DFT results

Crystal & Symmetry & Case & Theory & Remark & Result \\
\hline
aluminium monotelluride (AlTe) & R3m & under an applied pressure of 4 GPa & HSE06+D3(BJ) & - & computed min. direct gap 2.614 eV \\
ordered W0.375Mo0.625 & P4/mmm & - & PBEsol & without LO-TO splitting & highest optical phonon frequency at Γ 254 cm⁻¹ \\
Ge3O4 & P2_1/c & uniaxial strain ε = +1.5% along [001] & DD-RSH-CAM & - & computed min. direct gap 3.973 eV \\
BaNa2Y & P4/mmm & cell parameters taken from BaCa2Y & r2SCAN & - & resistivity–mean free path product in the basal plane 18.83 10⁻¹⁶ Ω m²; out-of-plane (c-axis) ρλ product 18.21 10⁻¹⁶ Ω m² \\